Computed values

Task: estimate the r²SCAN result for a Ga atom (bonded to 4 O; to 5 O without the defect; 2.29 Å from the defect) at an O vacancy (charge 0; the missing O was bonded to 1 In and 3 Ga; nearest metals Ga at 1.8 Å, Ga at 2.3 Å, Ga at 2.3 Å, In at 2.4 Å and Ga at 3.6 Å) in amorphous InGaZnO4 (a-InGaZnO4) (remark: such values missed their lab check; a learned potential made the glass; it may ionize in a larger cell).
Answer: ⁷¹Ga QCC (C_Q) 29.8 MHz and η_Q 0.15